When missing O atom near the interface of amorphous SiO2 with amorphous InGaZnO4, atomistic model 2 (0.5 Å into the amorphous InGaZnO4 from interface 2, total charge +1, reaction: H in the O vacancy → the vacancy + H on a nearby anion) is calculated with HSE06 + transition-state theory with a kT/h prefactor (remark: one path at one site in one model; may include a change elsewhere in the stack; not checked against measurements), the log10 of the ZPE-corrected forward rate constant in s⁻¹ at 125 °C is 0.6, the log10 of the ZPE-corrected forward rate constant in s⁻¹ at 400 °C is 5.8, the log10(k_reverse [s⁻¹]) at 125 °C, incl. ZPE is 9.5 and the log10(k_reverse [s⁻¹]) at 400 °C, incl. ZPE is 11.1.
We ran r²SCAN + transition-state theory with a kT/h prefactor on V_O near the a-Al2O3/a-In3GaZn2O8 interface (2.4 Å into the amorphous In3GaZn2O8 from interface 2, total charge +2, reaction: H in the O vacancy + H on a nearby anion → the vacancy + H2) (remark: one path at one site in one model; not checked against measurements) and found that its log10 of the ZPE-corrected forward rate constant in s⁻¹ at 125 °C is 2.2, its log10 of the ZPE-corrected forward rate constant in s⁻¹ at 400 °C is 6.8, its log10(k_reverse [s⁻¹]) at 125 °C, incl. ZPE is 8.3 and its log10(k_reverse [s⁻¹]) at 400 °C, incl. ZPE is 10.4.
When an N dangling bond (back-bonded to two Si) near the nitrided SiO2/Si(110) interface (0.3 Å into the amorphous SiO2 from interface 2, total charge 0, reaction: N• + H2 → N-H + H) is calculated with HSE06 + transition-state theory with a kT/h prefactor (remark: one path at one site in one model; the released atom ends up bonded, not free; not checked against measurements), the log10 of the ZPE-corrected forward rate constant in s⁻¹ at 125 °C is 7.1, the log10 of the ZPE-corrected forward rate constant in s⁻¹ at 400 °C is 9.7, the log10(k_reverse [s⁻¹]) at 125 °C, incl. ZPE is -4.8 and the log10(k_reverse [s⁻¹]) at 400 °C, incl. ZPE is 2.7.
We ran HSE06 + transition-state theory with a kT/h prefactor on a threefold-coordinated Si atom bonded to two Si and one O near the interface in HfO2 on Si(001) with a nitrided SiO2 interlayer (0.4 Å into the Si from interface 4, the lower (001) face of Si against SiO2, total charge 0, reaction: Si• + H2 → Si-H + H) (remark: one path at one site in one model; the released atom ends up bonded, not free; more than one step, with one saddle converged; this method missed its lab check) and found that its log10 of the ZPE-corrected forward rate constant in s⁻¹ at 125 °C is 2.0 and its log10 of the ZPE-corrected forward rate constant in s⁻¹ at 400 °C is 6.7.
We ran r²SCAN + transition-state theory with a kT/h prefactor on V_O near the a-Al2O3/a-InGa3Zn2O8 interface (1.7 Å into the amorphous InGa3Zn2O8 from interface 2, total charge +1, reaction: H in the O vacancy → the vacancy + H on a nearby anion) (remark: one path at one site in one model; an end point may not be fully relaxed; not checked against measurements) and found that its log10 of the ZPE-corrected forward rate constant in s⁻¹ at 125 °C is -7.7 and its log10 of the ZPE-corrected forward rate constant in s⁻¹ at 400 °C is 1.0.
When near-interface trivalent silicon (two Si back bonds, one O back bond), Al2O3 on Si(001) (0.6 Å into the Si from interface 1, the upper (001) face of Si against Al2O3, total charge 0, reaction: Si• + H2 → Si-H + H) is calculated with RPBE + transition-state theory with a kT/h prefactor (remark: one path at one site in one model; the released atom ends up bonded, not free; may include a change elsewhere in the stack; the same calculation in HSE06 missed its lab check), the log10 of the ZPE-corrected forward rate constant in s⁻¹ at 125 °C is 5.0 and the log10 of the ZPE-corrected forward rate constant in s⁻¹ at 400 °C is 8.4.
When Si dangling bond (Ge, O, Si back bonds) near the interface in HfO2/SiO2/Si0.75Ge0.25(001) strained to match Si (0.6 Å into the Si0.75Ge0.25 from interface 1, the upper (001) face of Si0.75Ge0.25 against SiO2, total charge 0, reaction: Si-H → H in one of that atom's back bonds) is calculated with r²SCAN + transition-state theory with a kT/h prefactor (remark: one path at one site in one model; the same calculation in HSE06 missed its lab check), the log10 of the ZPE-corrected forward rate constant in s⁻¹ at 125 °C is -13.5 and the log10 of the ZPE-corrected forward rate constant in s⁻¹ at 400 °C is -2.5.
We ran r²SCAN + transition-state theory with a kT/h prefactor on intact Ga–O bond near the amorphous HfO2/amorphous InGa3Zn2O8 interface (2.2 Å into the amorphous InGa3Zn2O8 from interface 1, total charge 0, reaction: Ga-O + H2O → Ga-OH + H-O) (remark: one path at one site in one model; may include a change elsewhere in the stack; not checked against measurements) and found that its log10 of the ZPE-corrected forward rate constant in s⁻¹ at 125 °C is 5.9, its log10 of the ZPE-corrected forward rate constant in s⁻¹ at 400 °C is 9.0, its log10(k_reverse [s⁻¹]) at 125 °C, incl. ZPE is 6.2 and its log10(k_reverse [s⁻¹]) at 400 °C, incl. ZPE is 9.2.
We ran HISS + transition-state theory with a kT/h prefactor on a Ge dangling bond (backed by three Ge) near the interface of GeO2 on Ge(001) (0.9 Å into the Ge from interface 1, total charge 0, reaction: Ge-H + H2O → Ge-OH + H2) (remark: one path at one site in one model; not checked against measurements) and found that its log10 of the ZPE-corrected forward rate constant in s⁻¹ at 125 °C is -9.5 and its log10 of the ZPE-corrected forward rate constant in s⁻¹ at 400 °C is -0.1.
When non-defect O atom near the interface of a-In2O3 with an a-HfO2 overlayer (0.6 Å into the amorphous In2O3 from interface 1, total charge +1, reaction: O-H → H on another O, sought towards the channel's middle) is calculated with HSE06 + transition-state theory with a kT/h prefactor (remark: one path at one site in one model; not checked against measurements), the log10 of the ZPE-corrected forward rate constant in s⁻¹ at 125 °C is 7.4, the log10 of the ZPE-corrected forward rate constant in s⁻¹ at 400 °C is 9.9, the log10(k_reverse [s⁻¹]) at 125 °C, incl. ZPE is 7.2 and the log10(k_reverse [s⁻¹]) at 400 °C, incl. ZPE is 9.7.
We ran r²SCAN + transition-state theory with a kT/h prefactor on near-interface N vacancy in Al2O3/GaN(0001) (4.1 Å into the GaN from interface 1, the Ga face, (0001), of GaN against Al2O3, total charge +2, reaction: H in the N vacancy → the vacancy + H on a nearby anion) (remark: one path at one site in one model; not checked against measurements) and found that its log10 of the ZPE-corrected forward rate constant in s⁻¹ at 125 °C is -15.8 and its log10 of the ZPE-corrected forward rate constant in s⁻¹ at 400 °C is -3.8.
We ran r²SCAN + transition-state theory with a kT/h prefactor on V_O near the a-HfO2/a-InGaZnO4 interface (0.7 Å into the amorphous HfO2 from interface 2, total charge +1, reaction: H in the O vacancy → the vacancy + H on a nearby anion) (remark: one path at one site in one model; not checked against measurements) and found that its log10 of the ZPE-corrected forward rate constant in s⁻¹ at 125 °C is -10.8, its log10 of the ZPE-corrected forward rate constant in s⁻¹ at 400 °C is -0.9, its log10(k_reverse [s⁻¹]) at 125 °C, incl. ZPE is 9.5 and its log10(k_reverse [s⁻¹]) at 400 °C, incl. ZPE is 11.1.
When a silicon dangling bond back-bonded to three oxygen atoms near the interface of SiO2 with Si0.75Ge0.25(110) coherently strained to Si (4.3 Å into the amorphous SiO2 from interface 2, total charge 0, reaction: Si• + HF → Si-F + H) is calculated with RPBE + transition-state theory with a kT/h prefactor (remark: one path at one site in one model; not checked against measurements), the log10 of the ZPE-corrected forward rate constant in s⁻¹ at 125 °C is 6.5, the log10 of the ZPE-corrected forward rate constant in s⁻¹ at 400 °C is 9.4, the log10(k_reverse [s⁻¹]) at 125 °C, incl. ZPE is -6.2 and the log10(k_reverse [s⁻¹]) at 400 °C, incl. ZPE is 1.8.
We ran r²SCAN+rVV10 + transition-state theory with a kT/h prefactor on a regular Si-O bond near the interface of SiO2 on the polar faces of Al0.25Ga0.75N (1.6 Å into the amorphous SiO2 from interface 1, the metal face, (0001), of Al0.25Ga0.75N against SiO2, total charge 0, reaction: Si-O + H2 → Si-H + H-O) (remark: one path at one site in one model; may include a change elsewhere in the stack; not checked against measurements) and found that its log10 of the ZPE-corrected forward rate constant in s⁻¹ at 125 °C is -3.8, its log10 of the ZPE-corrected forward rate constant in s⁻¹ at 400 °C is 3.3, its log10(k_reverse [s⁻¹]) at 125 °C, incl. ZPE is -5.4 and its log10(k_reverse [s⁻¹]) at 400 °C, incl. ZPE is 2.3.
We ran RPBE + transition-state theory with a kT/h prefactor on a Si dangling bond back-bonded to three N atoms near the interface of Si3N4 on the polar faces of GaN (1.0 Å into the amorphous Si3N4 from interface 2, the N face, (000-1), of GaN against Si3N4, total charge 0, reaction: Si-H → bare Si + H on a nearby anion) (remark: one path at one site in one model; the bonds that change differ from those named; not checked against measurements) and found that its log10 of the ZPE-corrected forward rate constant in s⁻¹ at 125 °C is -8.9, its log10 of the ZPE-corrected forward rate constant in s⁻¹ at 400 °C is 0.2, its log10(k_reverse [s⁻¹]) at 125 °C, incl. ZPE is 8.9 and its log10(k_reverse [s⁻¹]) at 400 °C, incl. ZPE is 10.8.
We ran HISS + transition-state theory with a kT/h prefactor on a C dangling bond (backed by three Si) near the interface of SiO2 on the polar faces of 4H-SiC (0.8 Å into the 4H-SiC from interface 2, the C face, (000-1), of 4H-SiC against SiO2, total charge 0, reaction: C-H + H2O → C-OH + H2) (remark: one path at one site in one model; an end point may not be fully relaxed; more than one step, with one saddle converged; not checked against measurements) and found that its log10 of the ZPE-corrected forward rate constant in s⁻¹ at 125 °C is -45.1 and its log10 of the ZPE-corrected forward rate constant in s⁻¹ at 400 °C is -21.2.
We ran r²SCAN + transition-state theory with a kT/h prefactor on an O vacancy near the interface of Si4O5N2 on Si(001) (0.3 Å into the amorphous Si4O5N2 from interface 1, total charge 0, reaction: Si-Si + HF → Si-F + H-Si) (remark: one path at one site in one model; the reactants have a lower arrangement; not checked against measurements) and found that its log10 of the ZPE-corrected forward rate constant in s⁻¹ at 125 °C is 10.1 and its log10 of the ZPE-corrected forward rate constant in s⁻¹ at 400 °C is 11.5.
We ran HSE06+D3(BJ) + transition-state theory with a kT/h prefactor on a single nitrogen vacancy close to the hBN/1L MoS2 heterointerface (1.8 Å into the h-BN from interface 1, total charge +1, reaction: the N vacancy + H2 → 2 H on its cations) (remark: one path at one site in one model; an end point may not be fully relaxed; may include a change elsewhere in the stack; not checked against measurements) and found that its log10 of the ZPE-corrected forward rate constant in s⁻¹ at 125 °C is 11.0, its log10 of the ZPE-corrected forward rate constant in s⁻¹ at 400 °C is 12.0, its log10(k_reverse [s⁻¹]) at 125 °C, incl. ZPE is -12.2 and its log10(k_reverse [s⁻¹]) at 400 °C, incl. ZPE is -1.7.
When a near-interface N dangling bond back-bonded to three Ga for SiO2 on polar GaN faces (0.9 Å into the GaN from interface 2, the N face, (000-1), of GaN against SiO2, total charge 0, reaction: N• + H2 → N-H + H) is calculated with HISS + transition-state theory with a kT/h prefactor (remark: one path at one site in one model; a higher saddle may be missing; not checked against measurements), the log10 of the ZPE-corrected forward rate constant in s⁻¹ at 125 °C is -1.1, the log10 of the ZPE-corrected forward rate constant in s⁻¹ at 400 °C is 4.8, the log10(k_reverse [s⁻¹]) at 125 °C, incl. ZPE is -7.0 and the log10(k_reverse [s⁻¹]) at 400 °C, incl. ZPE is 1.4.
When a threefold-coordinated As with a dangling bond (bonded to one Al, one Ga and one In) near the interface of Al2O3 on As-terminated (001) In0.5Ga0.5As (1.1 Å into the In0.5Ga0.5As from interface 1, the upper As-terminated (001) face of In0.5Ga0.5As against Al2O3, total charge 0, reaction: As-H → bare As + H on a nearby anion) is calculated with HSE06 + transition-state theory with a kT/h prefactor (remark: one path at one site in one model; not checked against measurements), the log10 of the ZPE-corrected forward rate constant in s⁻¹ at 125 °C is 3.2 and the log10 of the ZPE-corrected forward rate constant in s⁻¹ at 400 °C is 7.4.
When V_O near the a-HfO2/a-InGaZn4O7 interface (2.9 Å into the amorphous InGaZn4O7 from interface 2, total charge 0, reaction: the O vacancy + H2 → 2 H on its cations) is calculated with HISS + transition-state theory with a kT/h prefactor (remark: one path at one site in one model; the reactants have a lower arrangement; not checked against measurements), the log10 of the ZPE-corrected forward rate constant in s⁻¹ at 125 °C is 7.3 and the log10 of the ZPE-corrected forward rate constant in s⁻¹ at 400 °C is 9.8.
We ran LC-ωPBE + transition-state theory with a kT/h prefactor on a Si dangling bond (backed by three C) near the interface of Al2O3 on 4H-SiC(0001) (0.8 Å into the 4H-SiC from interface 1, the Si face, (0001), of 4H-SiC against Al2O3, total charge 0, reaction: Si• + H2O → Si-OH + H) (remark: one path at one site in one model; an end point may not be fully relaxed; more than one step, with one saddle converged; not checked against measurements) and found that its log10 of the ZPE-corrected forward rate constant in s⁻¹ at 125 °C is 4.8 and its log10 of the ZPE-corrected forward rate constant in s⁻¹ at 400 °C is 8.4.
When an In dangling bond (backed by two P and one O) near the interface of Al2O3 on In-terminated InP(001) (0.5 Å into the InP from interface 1, the upper cation-terminated (001) face of InP against Al2O3, total charge 0, reaction: In• + H2 → In-H + H) is calculated with RPBE + transition-state theory with a kT/h prefactor (remark: one path at one site in one model; the released atom ends up bonded, not free; not checked against measurements), the log10 of the ZPE-corrected forward rate constant in s⁻¹ at 125 °C is -2.3 and the log10 of the ZPE-corrected forward rate constant in s⁻¹ at 400 °C is 4.2.
When V_N near the Si3N4/Al0.25Ga0.75N interface on the polar faces of Al0.25Ga0.75N (1.5 Å into the amorphous Si3N4 from interface 1, the metal face, (0001), of Al0.25Ga0.75N against Si3N4, total charge +2, reaction: H in the N vacancy → the vacancy + H on a nearby anion) is calculated with r²SCAN + transition-state theory with a kT/h prefactor (remark: one path at one site in one model; not checked against measurements), the log10 of the ZPE-corrected forward rate constant in s⁻¹ at 125 °C is -3.5, the log10 of the ZPE-corrected forward rate constant in s⁻¹ at 400 °C is 3.4, the log10(k_reverse [s⁻¹]) at 125 °C, incl. ZPE is -13.0 and the log10(k_reverse [s⁻¹]) at 400 °C, incl. ZPE is -2.2.
When non-defect O atom near the interface of a-In3GaZn2O8 with an a-HfO2 overlayer (1.7 Å into the amorphous In3GaZn2O8 from interface 1, total charge +1, reaction: O-H → H on another O, sought towards the channel's middle) is calculated with HSE06 + transition-state theory with a kT/h prefactor (remark: one path at one site in one model; not checked against measurements), the log10 of the ZPE-corrected forward rate constant in s⁻¹ at 125 °C is 4.5 and the log10 of the ZPE-corrected forward rate constant in s⁻¹ at 400 °C is 8.2.
We ran HISS + transition-state theory with a kT/h prefactor on the interface of SiO2 on Si0.5Ge0.5(001) (strained to match Si) with a nearby Si dangling bond whose three back bonds go to Ge, O and Si (0.7 Å into the Si0.5Ge0.5 from interface 2, total charge 0, reaction: Si-H → bare Si + H in a nearby bond) (remark: one path at one site in one model; the same calculation in HSE06 missed its lab check) and found that its log10 of the ZPE-corrected forward rate constant in s⁻¹ at 125 °C is -27.3, its log10 of the ZPE-corrected forward rate constant in s⁻¹ at 400 °C is -10.6, its log10(k_reverse [s⁻¹]) at 125 °C, incl. ZPE is 2.9 and its log10(k_reverse [s⁻¹]) at 400 °C, incl. ZPE is 7.2.
When non-defect O atom near the interface of a-InGaZn4O7 with an a-Al2O3 overlayer (5.1 Å into the amorphous Al2O3 from interface 2, total charge +1, reaction: O-H → H on another O, sought towards the channel's middle) is calculated with HISS + transition-state theory with a kT/h prefactor (remark: one path at one site in one model; not checked against measurements), the log10 of the ZPE-corrected forward rate constant in s⁻¹ at 125 °C is -7.1 and the log10 of the ZPE-corrected forward rate constant in s⁻¹ at 400 °C is 1.3.
When an O vacancy near the interface of amorphous Al2O3 on cubic bixbyite In2O3(001) (2.4 Å into the bixbyite In2O3 from interface 1, total charge +1, reaction: H in the O vacancy → the vacancy + H on a nearby anion) is calculated with HISS + transition-state theory with a kT/h prefactor (remark: one path at one site in one model; not checked against measurements), the log10 of the ZPE-corrected forward rate constant in s⁻¹ at 125 °C is -11.9 and the log10 of the ZPE-corrected forward rate constant in s⁻¹ at 400 °C is -1.5.
We ran HSE06 + transition-state theory with a kT/h prefactor on a Si dangling bond (backed by three Si, a centre of the Pb family) near the interface of Si2N2O on Si(001) (0.8 Å into the Si from interface 1, total charge +1, reaction: among the atoms of Si-H + H in a bond of the channel, a step that breaks Si-H and forms Si-Si and H-H) (remark: one path at one site in one model; a more direct path may be much lower; the H2 is bound to the site; this method missed its lab check) and found that its log10 of the ZPE-corrected forward rate constant in s⁻¹ at 125 °C is -0.8, its log10 of the ZPE-corrected forward rate constant in s⁻¹ at 400 °C is 5.0, its log10(k_reverse [s⁻¹]) at 125 °C, incl. ZPE is 6.4 and its log10(k_reverse [s⁻¹]) at 400 °C, incl. ZPE is 9.3.
When a regular O atom near the interface of amorphous Al2O3 on ZnO(11-20) (2.1 Å into the amorphous Al2O3 from interface 1, total charge +1, reaction: O-H → H on another O, sought towards the channel's middle) is calculated with HSE06 + transition-state theory with a kT/h prefactor (remark: one path at one site in one model; the bonds that change differ from those named; not checked against measurements), the log10 of the ZPE-corrected forward rate constant in s⁻¹ at 125 °C is -5.8, the log10 of the ZPE-corrected forward rate constant in s⁻¹ at 400 °C is 2.1, the log10(k_reverse [s⁻¹]) at 125 °C, incl. ZPE is -6.8 and the log10(k_reverse [s⁻¹]) at 400 °C, incl. ZPE is 1.5.
When near-interface O vacancy in Al2O3/Al0.25Ga0.75N(0001) (0.8 Å into the amorphous Al2O3 from interface 1, the Ga face, (0001), of Al0.25Ga0.75N against Al2O3, total charge 0, reaction: the O vacancy + H2 → 2 H on its cations) is calculated with HISS + transition-state theory with a kT/h prefactor (remark: one path at one site in one model; an end point may not be fully relaxed; more than one step, with one saddle converged; not checked against measurements), the log10 of the ZPE-corrected forward rate constant in s⁻¹ at 125 °C is 5.2 and the log10 of the ZPE-corrected forward rate constant in s⁻¹ at 400 °C is 8.6.
When a Si₂Ge-back-bonded Ge dangling bond near the interface of SiO2 with strain-free Si0.25Ge0.75(001) (0.9 Å into the Si0.25Ge0.75 from interface 1, total charge 0, reaction: Ge• + H2 → Ge-H + H) is calculated with HSE06 + transition-state theory with a kT/h prefactor (remark: one path at one site in one model; the released atom ends up bonded, not free; this method missed its lab check), the log10 of the ZPE-corrected forward rate constant in s⁻¹ at 125 °C is 4.6 and the log10 of the ZPE-corrected forward rate constant in s⁻¹ at 400 °C is 8.2.